DFT results

At the r2SCAN+rVV10 with HSE06 band edges level, a Nb atom occupying a Zr lattice site in SnZrF6 [No. 13] shows a donor level (+/0) above Ev of 2.74 eV, a donor ionization energy (+/0) of 2.29 eV and an acceptor level (0/-) below Ec of 1.04 eV.
At the HSE06 hybrid DFT level, a Ca atom occupying a Hf site in Hf33.33O66.67 glass (at.%) (average over sites) (remark: this method failed its lab check; a learned potential made the glass) shows an acceptor ionization energy (0/-) of 2.21 eV, an acceptor level (0/-) below Ec of 3.44 eV, a double acceptor level (-/2-) above Ev of 1.12 eV, a double acceptor level (-/2-) below Ec of 4.53 eV, a transition level (0/2-) above Ev of 1.67 eV and a transition level (0/2-) below Ec of 3.99 eV.
At the DD-RSH-CAM level, a Te-site vacancy in cubic RuTe2 shows a double donor level (2+/+) above Ev of 0.20 eV, a double donor level (2+/+) below Ec of 0.39 eV, a donor level (+/0) above Ev of 0.42 eV and a donor ionization energy (+/0) of 0.16 eV.
At the HSE06 hybrid DFT level, interstitial H in skutterudite Ge3Ir2S3 shows a transition level (+/-) above Ev of 0.28 eV and a transition level (+/-) below Ec of 1.31 eV.
According to DD-RSH-CAM, a Se-site vacancy in CuYBaTe2Se [No. 63] (remark: further charges may be stable) has a transition level (2+/0) above Ev of 0.91 eV and a transition level (2+/0) below Ec of 0.58 eV.
According to DD-RSH-CAM, a Zr atom occupying a Nd lattice site in CuNdS2 [No. 14] (remark: further charges may be stable; 4f levels left out) has a donor level (+/0) above Ev of 1.78 eV, a donor ionization energy (+/0) of 0.55 eV, an acceptor ionization energy (0/-) of 2.25 eV and an acceptor level (0/-) below Ec of 0.08 eV.
According to r2SCAN with HSE06 band edges, K on Au's site in KAu(IO3)4 [C2] has a transition level (0/2-) above Ev of 1.85 eV and a transition level (0/2-) below Ec of 1.89 eV.
According to HSE06 hybrid DFT, a F atom occupying a Se lattice site in Sr2Sb2O2Se3 [No. 12] (lattice site 4i, frac. coords [0.37, 0, 0.3]) (remark: By its imaginary polar vibration the perfect crystal would distort at 0 K, and these numbers are for the undistorted form) has a transition level (+/-) above Ev of 0.59 eV and a transition level (+/-) below Ec of 0.57 eV.
According to r2SCAN with HSE06 band edges, a N atom occupying an O lattice site in double perovskite TaInBa2O6 (remark: further charges may be stable) has a triple donor level (3+/2+) above Ev of 0.81 eV, a transition level (2+/0) above Ev of 1.49 eV and a transition level (2+/0) below Ec of 4.39 eV.
According to HSE06 hybrid DFT, a Ni atom occupying a Si site in La18.18Si18.18O63.64 glass (at.%) (average over sites) (remark: this method failed its lab check; a learned potential made the glass) has a double acceptor level (-/2-) above Ev of 2.27 eV, a double acceptor level (-/2-) below Ec of 3.56 eV, a triple acceptor level (2-/3-) above Ev of 4.49 eV and a triple acceptor level (2-/3-) below Ec of 1.35 eV.
According to r2SCAN with HSE06 band edges, a N atom occupying an O lattice site in orthorhombic BaSiO3 (position 4a, x/a = 0.18, y/b = 0.28, z/c = 0.54) has a donor level (+/0) above Ev of 0.88 eV.
At the r2SCAN meta-GGA level, a Cl atom occupying a N site in Si36.36N18.18O45.45 glass (at.%) (average over sites) (remark: the same calculation in HSE06 failed its lab check in oxides; a learned potential made the glass) shows a double donor level (2+/+) above Ev of 1.02 eV, a donor level (+/0) above Ev of 0.56 eV, an acceptor ionization energy (0/-) of 3.76 eV and a transition level (2+/0) above Ev of 0.79 eV.
According to HSE06 hybrid DFT, a Ni atom occupying a Ga lattice site in AlGaInSb3 [No. 44] has a double acceptor level (-/2-) above Ev of 0.76 eV and a double acceptor level (-/2-) below Ec of 0.19 eV.
According to DD-RSH-CAM, Mg on Cu's site in KCu2NbSe4 [Ama2] (site 4a at 0 0 0.26) has a donor level (+/0) above Ev of 1.72 eV, a donor ionization energy (+/0) of 1.01 eV, an acceptor ionization energy (0/-) of 2.13 eV and an acceptor level (0/-) below Ec of 0.60 eV.
According to HSE06 hybrid DFT, a Fe atom occupying an Y lattice site in Bi4Au3Y3 [No. 220] (remark: further charges may be stable) has a double acceptor level (-/2-) above Ev of 0.69 eV and a double acceptor level (-/2-) below Ec of 0.05 eV.
At the r2SCAN with HSE06 band edges level, Ge on N's site in orthorhombic MgGeN2 [Pna21] (site 4a at 0.1 0.14 0.41) (remark: further charges may be stable) shows a double donor level (2+/+) above Ev of 0.91 eV.
At the r2SCAN with HSE06 band edges level, a S atom occupying an O lattice site in bixbyite In2O3 (remark: further charges may be stable) shows a transition level (4+/2+) above Ev of 1.09 eV.
At the HSE06 hybrid DFT level, an O atom occupying a Bi lattice site in half-Heusler BiNiDy (remark: 4f levels left out) shows an acceptor ionization energy (0/-) of 0.14 eV and an acceptor level (0/-) below Ec of 0.17 eV.
According to DD-RSH-CAM, interstitial H in Tl2GeSe3 [No. 2] has a transition level (+/-) above Ev of 1.01 eV and a transition level (+/-) below Ec of 0.72 eV.
According to HSE06 hybrid DFT, a defect pair of interstitial H and a P atom occupying a Ge lattice site in hexagonal GeO2 (remark: the host may rearrange around P_Ge–H_i(0)) has a transition level (2+/0) above Ev of 3.94 eV and a transition level (2+/0) below Ec of 1.61 eV.
At the HSE06 hybrid DFT level, a P self-interstitial in InP shows an acceptor ionization energy (0/-) of 1.34 eV and an acceptor level (0/-) below Ec of 0.07 eV.
At the HSE06 hybrid DFT level, a S-site vacancy in SnCdAg2SeS3 [No. 8] (4b position, fractional coordinates 0.37, 0.26, 0.24) (remark: further charges may be stable) shows a transition level (2+/0) above Ev of 0.24 eV and a transition level (2+/0) below Ec of 0.88 eV.
According to r2SCAN with HSE06 band edges, an O-site vacancy in monoclinic MgBa2Si2O7 (on the 8f position with (x, y, z) = (0.2, 0.16, 0.77)) (remark: further charges may be stable) has a transition level (2+/0) above Ev of 3.18 eV and a transition level (2+/0) below Ec of 3.07 eV.
At the HSE06 hybrid DFT level, O on As's site in InGaAs2 [I-42d] (remark: further charges may be stable) shows a transition level (+/-) above Ev of 0.72 eV and a transition level (+/-) below Ec of 0.14 eV.